cubic Li2MgIr intermetallic (space group P-43m) by r²SCAN-L -> electronic DOS in a window of about ±0.4 eV centered on the Fermi energy 0.329 states/eV per atom
tetragonal niobium nitride Nb4N5 (space group I4/m), Nb-site Ag (Ag(Nb)), 1 in 16 by r²SCAN -> electronic DOS in a window of about ±0.4 eV centered on the Fermi energy 0.176 states/eV per atom
Ba2Mg4Sn3Sb (space group P-4m2), Bi substituting for Sb, 1 in 4 by LDA (remark: doubtful) -> electronic DOS in a window of about ±0.4 eV centered on the Fermi energy 0.249 states/eV per atom
tetragonal iridium palladium nickel silicide IrPdNi2Si2 (space group P4mm), neutral Ni monovacancy (V(Ni)), 24-atom cell by r²SCAN -> electronic DOS in a window of about ±0.4 eV centered on the Fermi energy 0.395 states/eV per atom
Ni2Au2In (space group C2/c), Hg substituting for Au (next to 2 Au, 2 In and 6 Ni), 1 in 12 by HSE06 -> electronic DOS in a window of about ±0.4 eV centered on the Fermi energy 0.384 states/eV per atom
cubic BaMnAl3 intermetallic (space group Pm-3m), Ba-site Ca (Ca(Ba)), 1 in 8 by GGA-PBEsol -> electronic DOS in a window of about ±0.4 eV centered on the Fermi energy 0.423 states/eV per atom
rhombohedral Cu2Al5 intermetallic (space group R-3m) by GGA-PBEsol -> electronic DOS in a window of about ±0.4 eV centered on the Fermi energy 0.352 states/eV per atom
triclinic hafnium zirconium zinc nitride Hf2Zr16Zn3N3 (space group P-1), far pair by optPBE-vdW -> electronic DOS in a window of about ±0.4 eV centered on the Fermi energy 0.853 states/eV per atom